## Cr5B [Pmmm]
DFT-r2SCAN results
maximum local magnetic moment: 2.48 Bohr magnetons
magnetization: 0.09 T
spin polarization ratio at the Fermi energy (absolute value): 21 %

## Cr4Co3LuO12 [Im-3]
DFT-r2SCAN results
maximum local magnetic moment: 2.23 Bohr magnetons
magnetization: 0.00 T
energetic preference for ferromagnetism over the lowest-lying alternative ordering: -39 meV per magnetic atom

## TiBO3 [C2/c]
r²SCAN+U results
remark: the magnetic order is undecided
maximum local magnetic moment: 0.75 Bohr magnetons
magnetization: 0.25 T
energetic preference for ferromagnetism over the lowest-lying alternative ordering: 0.0 meV per magnetic atom

## Pd6FeTm [P4/mmm]
DFT-r2SCAN results
remark: 4f moments left out
maximum local magnetic moment: 3.60 Bohr magnetons
magnetization: 0.41 T
spin polarization ratio at the Fermi energy (absolute value): 23 %
energetic preference for ferromagnetism over the lowest-lying alternative ordering: 37 meV per magnetic atom

## TiPdO2 [Pmma]
r²SCAN+U results
remark: the magnetic order is undecided
maximum local magnetic moment: 0.25 Bohr magnetons
magnetization: 0.04 T
spin polarization ratio at the Fermi energy (absolute value): 42 %
energetic preference for ferromagnetism over the lowest-lying alternative ordering: 0.0 meV per magnetic atom

## Ag5Ti3Sr [I4/mmm]
DFT-r2SCAN results
remark: the magnetic order is undecided
maximum local magnetic moment: 0.44 Bohr magnetons
magnetization: 0.00 T
spin polarization ratio at the Fermi energy (absolute value): 0.00 %
energetic preference for ferromagnetism over the lowest-lying alternative ordering: -1 meV per magnetic atom

## Na2OsF7 [Pnma]
DFT-r2SCAN results
remark: the magnetic order is undecided
maximum local magnetic moment: 1.41 Bohr magnetons
magnetization: 0.00 T
energetic preference for ferromagnetism over the lowest-lying alternative ordering: -1 meV per magnetic atom

## Fe3Si [Pm-3n]
DFT-r2SCAN results
maximum local magnetic moment: 2.64 Bohr magnetons
magnetization: 1.91 T
spin polarization ratio at the Fermi energy (absolute value): 12 %
energetic preference for ferromagnetism over the lowest-lying alternative ordering: 175 meV per magnetic atom
experimental value: Fe3Si (DO3, Fm-3m): ordered moment = 2.2 μB (for Fe, B site); Fe3Si (Fm-3m): saturation magnetisation = 1.24 T

## Ba3Mn4Zn3As4Te4 [I-4m2]
r²SCAN+rVV10 results
maximum local magnetic moment: 3.95 Bohr magnetons
magnetization: 0.00 T
energetic preference for ferromagnetism over the lowest-lying alternative ordering: -437 meV per magnetic atom

## Cu2O3 [R-3c]
r²SCAN+U results
maximum local magnetic moment: 0.88 Bohr magnetons
magnetization: 0.00 T
energetic preference for ferromagnetism over the lowest-lying alternative ordering: -99 meV per magnetic atom

## MnCu5O4 [P4/mmm]
r²SCAN+U results
maximum local magnetic moment: 3.32 Bohr magnetons
magnetization: 0.00 T
spin polarization ratio at the Fermi energy (absolute value): 0.00 %
energetic preference for ferromagnetism over the lowest-lying alternative ordering: -61 meV per magnetic atom

## Cr2GaGe [P-4m2]
DFT-r2SCAN results
maximum local magnetic moment: 2.68 Bohr magnetons
magnetization: 0.46 T
spin polarization ratio at the Fermi energy (absolute value): 17 %

## IrCoMnSi [F-43m]
DFT-r2SCAN results
maximum local magnetic moment: 3.33 Bohr magnetons
magnetization: 1.28 T
spin polarization ratio at the Fermi energy (absolute value): 14 %
energetic preference for ferromagnetism over the lowest-lying alternative ordering: 104.1 meV per magnetic atom

## InNiTlI6 [P21/c]
r²SCAN+U results
maximum local magnetic moment: 1.55 Bohr magnetons
magnetization: 0.00 T
energetic preference for ferromagnetism over the lowest-lying alternative ordering: -1 meV per magnetic atom

## GaPd7Mn13 [C2]
DFT-r2SCAN results
remark: the magnetic order is undecided
maximum local magnetic moment: 3.97 Bohr magnetons
magnetization: 0.14 T
spin polarization ratio at the Fermi energy (absolute value): 0.00 %
energetic preference for ferromagnetism over the lowest-lying alternative ordering: -282 meV per magnetic atom

## GaMnFe2 [P4/mmm]
DFT-r2SCAN results
maximum local magnetic moment: 3.16 Bohr magnetons
magnetization: 1.88 T
spin polarization ratio at the Fermi energy (absolute value): 68 %
energetic preference for ferromagnetism over the lowest-lying alternative ordering: 29 meV per magnetic atom